Q: What does rVV10 give for As1 P3 S2 Te4 [Cm, #8] (remark: doubtful)?
A: The formation energy referenced to the R-3m phases of Te2As2S and Te2P2S is -24.24 meV atom⁻¹.

Task: estimate the DFT (PBEsol) result for V_{Pd}× in Ni4 Pd1 Pt1 [F-43m, #216] (relative to the pure elements, supercell of 24 atoms).
Answer: energy of formation 2.12 eV

Task: estimate the DFT (PBEsol) result for Ga3 In1 P1 Sb3 [P1, #1] (remark: doubtful: it relaxed to a cell whose proportions differ from the given one's by over 8%).
Answer: density of electronic states g(E) within roughly 0.2 eV on either side of the Fermi level 0.049 states/eV per atom, G_Hill 29.41 GPa, E_VRH 74.55 GPa, ν (Hill average) 0.267, H_V (empirical estimate) 4.441 GPa and isotropic aggregate V_P 4.143 km s⁻¹

Q: What does HSE06 hybrid DFT give for V_{In}× (next to 3 As and 1 P) in ordered InP0.5As0.5 [Pca21, #29] (32 atoms/cell)?
A: The theoretical energy gap between occupied and unoccupied states is 0.000 eV.

Task: estimate the rev-vdW-DF2 result for Ca1 P1 S3 [C2/m, #12].
Answer: a 6.512 Å, b-axis length 11.29 Å, lattice parameter c 6.869 Å, density ρ 2.311 g/cm3, mean nearest-neighbour distance 2.204 Å and angle β between the conventional lattice vectors a and c 107.8 °

Task: estimate the MACE-MPA-0 (machine-learned potential) result for the (001) surface of LaAuZn2 [Cmcm] (6.8 Å film).
Answer: surface energy γ 0.90 J m⁻²

Q: What does PET-OMat-S (machine-learned potential) give for Cu4 Na1 S1 Se3 [P3m1, #156]?
A: The max. Γ phonon freq. (computed cell) is 321.1 cm^-1.

Q: What does TASK give for Al_{Sn} in Br3 Fr1 Sn1 [Pm-3m, #221] (doped with 25% aluminum) (remark: doubtful)?
A: The net spin magnetisation per cell is 0.478 μ_B and the highest spin moment of any atom is 0.122 μ_B.

Q: What does r2SCAN meta-GGA give for a Mo5 W7(100) slab [C2/m, #12] (thickness t = 6.7 Å)?
A: The E_vac − E_F is 4.80 eV.

Task: estimate the r2SCAN+D3(BJ) result for Pt2 S3 Se3 V1 [Cm, #8].
Answer: highest spin moment of any atom 1.315 μ_B

Task: estimate the r2SCAN meta-GGA result for an Ag2 As1 S4 Tl1(010) slab [I222, #23] (thickness t = 10.1 Å).
Answer: EA 4.14 eV

Q: What does DFT (PBEsol) give for a Ga1 Pt2 Sc2(100) slab [Immm, #71] (thickness t = 4.2 Å)?
A: The density of electronic states g(E) within roughly 0.2 eV on either side of the Fermi level is 0.806 states/eV per atom.

Task: estimate the HISS result for an Al1 Au4 Ti3(100) slab [I4/mmm, #139] (thickness t = 4.4 Å) (remark: doubtful).
Answer: E_vac − E_F 4.19 eV

Task: estimate the PET-OMat-S (machine-learned potential) result for In3Ga4AlAs8 [Pm].
Answer: enthalpy of formation -0.29 eV/atom

Task: estimate the HSE06 hybrid DFT result for a neutral Se vacancy (site 1 of 4) in a sheet of Mo3S2Se4 (27-atom cell) (remark: doubtful).
Answer: valence band maximum below the vacuum level 5.77 eV

Task: estimate the BEEF-vdW result for N_{i}× in P1 Sb3 Zr5 [P63/mcm, #193] (36 atoms/cell).
Answer: density of electronic states g(E) within roughly 0.4 eV on either side of the Fermi level 0.553 states/eV per atom